First-principles data

Formula	Symmetry	Functional	HSE06 SHC [ħ/e S/cm]	HSE06 spin Hall conductivity with spin polarization parallel to the spin current [ħ/e S/cm]
trigonal HgSbP	P3m1	HSE06, intrinsic part, bands filled at 300 K	339	170
tetragonal TaW2	P4/mmm	HSE06, intrinsic part, bands filled at 300 K	-943	81
PtTl2	I4/mcm	HSE06, intrinsic part, bands filled at 300 K	900	335
trigonal Sc2MoOs3	P-3m1	HSE06, intrinsic part, bands filled at 300 K	31	3
rhombohedral Hf2Ta2C2AsP	R3m	HSE06, intrinsic part, bands filled at 300 K	-109	111
rhombohedral NaLiPbSnBi6	R3m	HSE06, intrinsic part, bands filled at 300 K	757	159
trigonal BaBi2O	P-3m1	HSE06, intrinsic part, bands filled at 300 K	90	223
rhombohedral Bi3O3S	R-3	HSE06, intrinsic part, bands filled at 300 K	2	310